Compound, Case, Functional, "Shortest Cl-Mo distance (adsorbate Cl, surface Mo) [angstrom]"
atomic Cl adsorbed on Mo(110) precovered with 6.2 I per nm², 1.12 nm² cell, rev-vdW-DF2, 2.45